1. Ga(C2H5)3 + In(CH3)3 → Ga(C2H5)2(CH3) + In(C2H5)(CH3)2 (gas-phase ligand exchange): ωB97X-D3(BJ) 298 K reaction entropy at 1 bar 13.1 J/(mol K), ΣZPE(products) − ΣZPE(reactants) 0.5 kJ/mol
2. WHCl4 + BH3 → WH2Cl3 + BH2Cl (gas-phase ligand exchange): ωB97X-D3(BJ) (remark: a structure keeps a stray imaginary mode) 298 K reaction entropy at 1 bar 27.3 J/(mol K), ΣZPE(products) − ΣZPE(reactants) 0.3 kJ/mol
3. gas-phase protolytic ligand exchange between InF3 and CH3C(O)OH forming In(CH3C(O)O)F2 and HF: ωB97X-D3(BJ) 298 K reaction entropy at 1 bar -25.6 J/(mol K), ΣZPE(products) − ΣZPE(reactants) -6.7 kJ/mol
4. the gas-phase protolysis TaH(CH3)2Cl2 + H2 → TaH2(CH3)Cl2 + CH4: ωB97X-D3(BJ) 298 K reaction entropy at 1 bar 18.1 J/(mol K), ΣZPE(products) − ΣZPE(reactants) 17.4 kJ/mol